Calculated properties

## gaseous ReF4, name: rhenium tetrafluoride
ωB97X-D3(BJ) results
Re-F distance (center to ligand): 1.856 Å
smallest F-Re-F angle: 90 degrees
largest F-Re-F angle: 180 degrees

## gaseous ReF3
PBE0-D3(BJ) results
Re-F distance (centre to ligand): 1.811 Å
intrinsic atomic orbital charge on the central Re: 1.31 e
Bader charge on the central Re: 1.81 e